bare amorphous Al2O3 substrate, O atom (bonded to C, and to Al of the surface) of intact adsorbed acetic acid, surface coverage 0.90 nm⁻²
functional: HSE06 ΔSCF on r2SCAN+rVV10 geometries
remark: one small patch, and a learned potential made the glass; at best metastable, as a reacted form is lower
EB(O 1s) (adsorbate-free surface E_vac = 0, calibrated to one experimental line): 539.41 eV
O 1s chemical shift referenced to the substrate's own O 1s line: 2.58 eV

amorphous InGaZnO4 with 6.9 OH groups/nm², surface O atom (bonded to H and In, and to Sn of the adsorbate; donating an H bond to O; 0.2 Å above the adsorbate-free surface's top heavy atom) beside the adsorbed product of the step O-Sn(OMe)3* + H2O → O-Sn(OH)(OMe)2* + MeOH (earlier: Sn(OMe)4 monomer binds at O-H and loses OMe as MeOH), surface coverage 0.86 nm⁻²
functional: PBEsol ΔSCF on r2SCAN+rVV10 geometries
remark: its lab check passed, but had no case like this; one small patch, and a learned potential made the glass; the surface is metastable, as it has a lower form; the product may have lower forms
EB(O 1s) (adsorbate-free surface E_vac = 0, calibrated to one experimental line): 536.06 eV
O 1s chemical shift referenced to the substrate's own O 1s line: 1.42 eV

hydroxylated monoclinic HfO2(-111) surface (2.3 terminal OH/nm², 2.3 bridging OH/nm²), surface O atom (bonded to 3 Hf, and to W of the adsorbate; 1.0 Å below the adsorbate-free surface's top heavy atom) beside the adsorbed product of the step O-H* + WCl5 → O-WCl4* + HCl, surface coverage 0.76 nm⁻²
functional: r2SCAN ΔSCF on r2SCAN+rVV10 geometries
remark: its lab check passed, but had no case like this; the product may have lower forms
EB(O 1s) (adsorbate-free surface E_vac = 0, calibrated to one experimental line): 535.76 eV
O 1s chemical shift referenced to the substrate's own O 1s line: 0.56 eV
initial-state O 1s chemical shift referenced to the substrate signal: 0.67 eV
O 1s core-level shift from the substrate line (final-state part only): -0.11 eV

amorphous HfO2 film with TiN(001) top and bottom electrodes, added O atom (bonded to 6 Ti at 2.17 to 2.21 Å; 4.2 Å into the electrode from the electrode's outer plane) at O on N's site (4.2 Å into the electrode from the electrode's outer plane) in a stack
functional: LAK ΔSCF on r2SCAN geometries
remark: atoms' shifts narrowly missed their lab check; one small model of the interface; the stack has a lower, rebuilt form
O 1s CEBE (zero at EF, scale calibrated to one measured line): 531.39 eV